Compound, Space group, Case, Theory, Remark, Result
Au6 Cu1 Zn2, P-1, -, PBEsol, -, bulk modulus B 158 GPa
Cu2B2S3Se, C2, -, mBJ, -, hole conductivity effective mass (directional harmonic mean) 0.848 m0
Nb2WAl3, R-3m, -, r2SCAN, -, E_f -0.24 eV per atom
V2Re, P-3m1, -, HSE06, -, calculated bandgap 0.00 eV
Al1 S3 Si1, P-31m, in the InSiS3 lattice, HSE06+D3, without LO-TO splitting, highest optical phonon frequency at Γ 627 cm⁻¹
Al6 As1 N2 P2 Sb1, P1, -, PET-MAD-S 1.6 (machine-learned potential), -, average volume per atom 17.8 Å^3/atom
Al1 B3 N4, P-43m, uniaxially strained by +3% along [111], CAM-B3LYP, -, calculated bandgap 8.26 eV
Co1 Nb1 Ti4, P4/mmm, -, HSEsol, -, net magnetization 0.12 μB/atom
Ga1 O1, Imm2, uniaxially strained by -1% along [010], vdW-DF3-opt1, -, strain energy Es 0.664 meV per atom; longitudinal stress in uniaxial tension (+) or compression (−) -0.909 GPa
Ag4 Ca1 Sb2, R-3m, -, N12-SX, -, calculated bandgap 0.00 eV
C2 N2 Ti3 V1, P4mm, -, r2SCAN, doubtful, phonon-limited basal-plane resistivity at 300 K 67.48 μΩ·cm; phonon contribution to the c-axis resistivity at 300 K 304.6 μΩ·cm; electron-phonon interaction constant lambda 2.260; average distance an electron travels between collisions at 300 K 1.880 nm
Nb2 Pt1 S4 Se2, P3m1, -, r2SCAN+D3(BJ), -, density 6.072 g cm⁻³; average nearest-neighbor distance ⟨dNN⟩ 2.476 Å; length of lattice vector a 3.477 Å; lattice parameter c 17.42 Å; avg. NN distance at the Nb site (6 neighbors) 2.520 Å
Be5 S1 Te4, R3m, ε_biax = -1% in the (10-10) plane, r2SCAN, -, calculated lowest direct band-gap energy E_dir 2.288 eV
Rb2Pt3Te4, Fmmm, -, r2SCAN, -, average volume per atom 32.6 Å^3/atom
Ag5 Ca1 Mg1, I-4m2, -, HSE12s, -, N(E) within ~0.2 eV of EF 0.339 states/eV per atom
Ba1 Cu1 Ir1 Ni1, R3m, -, HSE06, -, N(E) within ~0.2 eV of EF 0.268 states/eV per atom; mean Fermi velocity ⟨vF⟩ 5.554 10⁵ m/s; polycrystalline shear modulus in the Voigt-Reuss-Hill approximation 31.18 GPa; polycrystalline Young's modulus (Hill) 83.29 GPa; C11 212.9 GPa; C12 79.35 GPa